formula & symmetry & system & functional & remark & result \\
\hline
a Si dangling bond (backed by two O and one Si) near the interface of SiO2 on Si(001) (model 2) & - & 0.9 Å into the amorphous SiO2 from interface 1, total charge 0, reaction: Si-H → bare Si + H in a nearby bond & RPBE & one path at one site in one model; more than one step, with one saddle converged; the same calculation in HSE06 missed its lab check & forward barrier 2.89 eV; reverse barrier 0.37 eV \\
MeOH adsorbed on Si0.5Ge0.5(100)-(2×1), with one H on each dimer atom & - & coverage 0.82 per nm², intact & rev-vdW-DF2//r2SCAN+rVV10 & not checked against measurements; one random arrangement of the alloy & adsorption energy (negative if bound) -0.27 eV \\
anatase modification of TiO$_2$ & - & (112) film at -2% biaxial strain, space group C2/c, the ideal anatase cell's axes a ≤ b & PBEsol & not checked against measurements & lattice constant a 3.759 Å; lattice constant b 3.759 Å; lattice constant c 9.454 Å; volume per formula unit 33.36 Å³; largest deviation of a cell angle from 90° 2.0 degrees \\
the aqueous equilibrium [In(H2O)6]³⁺ + C5H5N ⇌ [In(C5H5N)(H2O)5]³⁺ + H2O & - & ligand, in any protonation state: pyridine & ωB97M-V/C-PCM//B3LYP-D4 with no outer waters & the same calculation in ωB97M-V/SMD missed its lab check & log10 of the binding constant at 25 °C 5.9 \\
splitting of CHNH$_2$* into co-products NH$_2$* and CH* on the (10$\bar{1}$5) face of ruthenium & - & - & harmonic transition-state theory on optB88-vdW//rev-vdW-DF2 & the same calculation in rev-vdW-DF2 missed its lab check on barriers & log10 of the forward rate constant in s⁻¹ (200 °C) 4.2; log10 of the forward rate constant in s⁻¹ (300 °C) 5.9; log10 of the forward rate constant in s⁻¹ (400 °C) 7.0; log10 of the backward rate constant in s⁻¹ (300 °C, per site at unit coverages) -5.2 \\
pristine Cu(111) against a methylated amorphous SiO$_2$ model of SiOCH bearing 2.8 Si-CH$_3$ and 1.4 OH groups per nm² & - & initial uptake of SiH2I2 after the inhibitor butanethiol (100 Pa; a layer with a one-molecule gap in each cell wherever it stays), precursor at 10 Pa & transition-state theory on r2SCAN+rVV10 (no better than guessing on published processes) & this method missed its lab check on sticking probabilities; first steps on ideal surfaces, not a film's selectivity; one patch of a glass that a learned potential made; the limits are for a further step that takes 1 s or no time; the slab may have a lower form; this approach missed its lab check on selectivity & lower limit of log10 of the uptake rate on Cu(111) over that on SiOCH (250 °C) -2.0; upper limit of log10 of the uptake rate on Cu(111) over that on SiOCH (250 °C) 9.4 \\
InGaZnO$_4$ quenched into the amorphous state at 270 K ps⁻¹ & - & O atom (bonded to 2 In and 1 Ga; to 3 In and 1 Ga without the defect; 2.87 Å from the defect) at an O vacancy holding one H (charge +1; as H on metal; the missing O was bonded to 1 In and 3 Zn; nearest metals Zn at 1.9 Å, Zn at 2.3 Å, In at 2.6 Å, Zn at 2.9 Å and Ga at 3.2 Å) & r2SCAN & not checked against measurements; a learned potential made the glass; includes a lasting rearrangement of the glass; without the cell's charged background, about 0.2 eV higher per unit of positive charge; with the core hole its sign may differ & initial-state O 1s binding-energy shift (relative to its element's mean in the defect-free film) -0.16 eV; initial-state O 1s binding-energy shift (relative to the same atom without the defect) -0.55 eV \\
amorphous In-Ga-Zn-O (In:Ga:Zn = 5:1:3) & - & O atom (bonded to 4 In; to 3 In without the defect; 3.57 Å from the defect) at an O vacancy holding two H (charge +2; as one H on metal and a hydroxyl; the missing O was bonded to 3 In and 1 Ga; nearest metals Ga at 1.8 Å, In at 2.3 Å, In at 2.3 Å, In at 2.3 Å and In at 3.5 Å) & HSE06 on r2SCAN geometries & such values missed their lab check; a learned potential made the glass & quadrupole coupling C_Q of ¹⁷O 4.21 MHz \\
am-Ta$_2$O$_5$ with a surface OH concentration of 4.7 per nm² & - & Ti atom (in C6H18N3Ti; bonded to 3 N, and to 3 O of the surface) of the adsorbed product of the step O-H* + Ti(NMe2)4 → O-Ti(NMe2)3* + HNMe2, coverage 0.79 per nm² & r2SCAN on r2SCAN+rVV10 geometries & one small patch, and a learned potential made the glass; the surface is metastable, as it has a lower form; the product may have lower forms & Bader charge of Ti (ground state) 2.13 e; Bader charge of Ti (with the core hole, counting its charge) 1.86 e; adsorbate's gain of Bader electrons with the core hole (which overstates the charge transfer) 0.29 \\
monoclinic (P21/c) HfO2 with Sc on 6.25% of the cation sites, compensating vacancies on 1.56% of the O sites and uncompensated vacancies on 1.56% of the O sites & - & stress-free, one quasi-random Hf30Sc2O62 cell & r2SCAN+rVV10 & - & effective coordination number of Sc 6.1; mean bond length of Sc 2.123 Å; effective coordination number of Hf 6.5; mean bond length of Hf 2.121 Å; effective coordination number of O 3.4; mean bond length of O 2.123 Å \\
SiH$_2$F(ads) on Si-terminated TiSi$_2$(111), C54 phase & - & - & RPBE//rev-vdW-DF2 & the same calculation in rev-vdW-DF2 missed its lab check & formation energy (against HF(g), SiH4(g) and H2(g)) -0.90 eV \\
amorphous In2O3 & - & In atom (bonded to 5 O; 3.48 Å from the defect) at an O vacancy (charge +2; the missing O was bonded to 3 In; nearest metals In at 2.1 Å, In at 2.1 Å, In at 2.3 Å, In at 3.5 Å and In at 3.6 Å) & LAK on r2SCAN geometries & such values missed their lab check, which had only other elements; a learned potential made the glass; includes a lasting rearrangement of the glass & quadrupole coupling C_Q of ¹¹⁵In 305 MHz \\
Re(0001) with 1.0 F per nm² on its terrace & - & etch step *ReO3 + *F → ReO3F(g) (the Re is an adatom, and takes F from the terrace), 1.05 nm² cell & RPBE//r2SCAN+rVV10 & not checked against measurements & reaction energy (to the separated products) 0.75 eV \\
lithium tantalate & R3c & LiNbO3-type structure, in shear on (01-12) along [01-1-1], other stresses relaxed & r2SCAN & - & distance between the Li-O neighbours that the load stretches most (at 0% shear strain) 2.034 Å; distance between the Li-O neighbours that the load stretches most (at 1.4% shear strain) 2.051 Å; distance between the Li-O neighbours that the load stretches most (at 3.5% shear strain) 2.076 Å; distance between the Li-O neighbours that the load stretches most (at 7% shear strain) 2.119 Å; distance between the Li-O neighbours that the load stretches most (at 10.5% shear strain) 2.163 Å; distance between the Li-O neighbours that the load stretches most (at 12.2% shear strain) 2.190 Å \\
carbon & Fd$\bar{3}$m & point defect $\mathrm{Cu_{C}}$, neutral, 3 unpaired electrons & r2SCAN & - & distance from Cu to C (the 4 nearest C) 1.79 Å; stretching force constant between Cu and C (the 4 nearest C) 19.8 eV/Å² \\
antiparallel bilayer of WS2 in AbA AcA stacking & - & sites lettered from the bottom, anions in capitals & LDA & not checked against measurements & energy relative to AbA BaB stacking 65.20 meV per unit cell; interlayer spacing between the facing atomic planes 3.630 Å \\
Zr dopant on the Hf site at the 180° (010) domain wall in orthorhombic Pca2_1 Hf$_{0.5}$Zr$_{0.5}$O$_2$ & - & with the tetragonal pattern reversed and the polar layers in register, which is locally Pbca, cations ordered in planes that alternate along c, at +1% biaxial strain across the polar axis, charge 0, defect at (0, 0, 0) of the non-polar parent's cell, one defect per 53 Å² of wall, wall moving with oxygen crossing the cation plane & r2SCAN+rVV10 & not checked against measurements & barrier for the wall to step through the defect (easier direction) 0.778 eV; barrier for the wall to step through the defect (harder direction) 0.784 eV; highest overall climb for the wall to pass the defect (easier direction) 0.785 eV; highest overall climb for the wall to pass the defect (harder direction) 0.787 eV; barrier for the same area of wall without the defect 0.780 eV \\
gas-phase ion-pair formation e⁻ + BH2(NHtBu) → BH2⁻ + NHtBu⁺ (rearranged) + e⁻ & - & - & CCSD(T)//ωB97X-D3(BJ) & not checked against measurements; a ground state's spin is unsure & thermochemical threshold energy at 0 K 10.62 eV \\
copper & Fm$\bar{3}$m & interstitial F atom at a coherent twin interface on the (111) plane & r2SCAN & - & Bader charge of F (on the lowest site in the fault) -0.80 e; distance from F to its nearest atom (on the lowest site in the fault) 2.026 Å; Bader charge of F (far from the fault) -0.76 e; distance from F to its nearest atom (far from the fault) 1.918 Å; relaxation volume (far from the fault) 16.3 Å³ \\
gaseous Zr(CF3)(OMe)2 & - & name: dimethoxo(trifluoromethyl)zirconium & ωB97M-V//ωB97X-D3(BJ) & not checked against measurements & adiabatic ionization energy (the cation is rearranged) 5.13 eV \\
gas-phase reaction NbF3 → NbF2 + F & - & - & CCSD(T)//PBE0-D3(BJ) & not checked against measurements; a ground state's spin is unsure & bond dissociation enthalpy at 298 K 544.5 kJ/mol \\
wurtzite-type GaN & - & (0001) film at -1% biaxial strain, lowest unconstrained path found for polarization reversal in 48 formula units & HSE06 on r2SCAN+rVV10 geometries & not checked against measurements & switching barrier 125.4 meV per formula unit \\
the reaction IrCp(CO)2* + O* → Ir(CO)2* + cyclo[CH(O)CHCHCHCH]* on Ir(111) & - & - & optB88-vdW//rev-vdW-DF2 & the same calculation in rev-vdW-DF2 missed its lab check; the saddle is only one stage's, and another may be higher; DFT didn't follow the whole path & activation barrier from the separately adsorbed reactants 1.35 eV \\
amorphous oxide of In and Ga in the atomic ratio 1:1 & - & O atom (bonded to 1 In and 2 Ga; 3.74 Å from the defect) at interstitial H (charge +1; as a hydroxyl; nearest metals Ga at 2.4 Å, In at 2.6 Å, In at 2.6 Å, In at 2.9 Å and In at 3.2 Å) & r2SCAN & not checked against measurements; a learned potential made the glass; without the cell's charged background, about 0.2 eV higher per unit of positive charge; with the core hole its sign may differ & initial-state O 1s binding-energy shift (relative to its element's mean in the defect-free film) -0.22 eV; initial-state O 1s binding-energy shift (relative to the same atom without the defect) 0.15 eV \\